Computed values

We ran DD-PBE0 on HSE06 geometries on a Mn–As defect pair (Mn_{Ga}–As_{N}) in wurtzite gallium(III) nitride (No. 186) (charge +2, spin 1, about C3v symmetry, nucleus: Ga with 4 N at 1.91 to 2.01 Å, 2.91 Å from the atom with the most spin, mean of 3 alike) (remark: the isotropic part lacks core polarization) and found that its isotropic hf interaction constant a of ⁶⁹Ga is 29.4 MHz and its ⁶⁹Ga anisotropic hyperfine parameter b (A∥ = a + 2b) is 2.46 MHz.

We ran DD-PBE0 on HSE06 geometries on Cr replacing Ga in zincblende gallium(III) arsenide (No. 216) (charge 0, spin 3/2, about C3v symmetry, nucleus: Ga with 4 As at 2.44 to 2.45 Å, 4.1 Å from the atom with the most spin, mean of 3 alike) (remark: the isotropic part lacks core polarization) and found that its isotropic hf interaction constant a of ⁶⁹Ga is 48.3 MHz and its ⁶⁹Ga anisotropic hyperfine parameter b (A∥ = a + 2b) is 1.54 MHz.

When a Ge–Be defect pair (Ge_{Ga}–Be_{Ga}) in beta-gallia (No. 12) (charge +1, spin 1/2, on the Ga site with 4 O at a mean 1.84 Å and the Ga site with 4 O at a mean 1.84 Å, about C1 symmetry, nucleus: Ga with 6 O at 1.94 to 2.09 Å, 4.17 Å from the atom with the most spin) is calculated with HSE (remark: the isotropic part lacks core polarization), the isotropic hf interaction constant a of ⁶⁹Ga is -4.04 MHz and the ⁶⁹Ga anisotropic hyperfine parameter b (A∥ = a + 2b) is 0.23 MHz.